Calculated properties

| compound | case | method | remark | result |
|---|---|---|---|---|
| surface reaction SiI3CH3(ads) → SiI2CH3(ads) + I(ads) on C49-TiSi2(021) with Si termination (lattice parameters a < c < b) | - | harmonic transition-state theory on RPBE//rev-vdW-DF2 | - | log10(k_rev/s⁻¹) at 300 °C, per site at unit coverages 0.8; log10 of the reactive sticking probability at 300 °C -11.1 |
| surface reaction Al(CH3)3I_ads → Al(CH3)3_ads + I_ads on single-crystal Mo(110) | - | harmonic transition-state theory on optB88-vdW//rev-vdW-DF2 | the same calculation in rev-vdW-DF2 missed its lab check on barriers; further bonds break past the saddle | log10(k_rev/s⁻¹) at 300 °C, per site at unit coverages 4.3 |
| the reaction HCO* → CH* + O* on Si-terminated tetragonal MoSi2(112) | - | harmonic transition-state theory on optB88-vdW//rev-vdW-DF2 | the same calculation in rev-vdW-DF2 missed its lab check on barriers; the surface itself rearranges | log10(k_rev/s⁻¹) at 300 °C, per site at unit coverages -6.5 |
| the reaction H2* → 2 H* on Ru(0001) precovered with 13.8 H per nm² | 1.02 nm² cell | harmonic transition-state theory on optB88-vdW//rev-vdW-DF2 | the same calculation in rev-vdW-DF2 missed its lab check on clean surfaces' barriers | log10(k_rev/s⁻¹) at 300 °C, per site at unit coverages 7.2; log10 of the reactive sticking coefficient at 300 °C, neglecting site blocking by the layer -0.6 |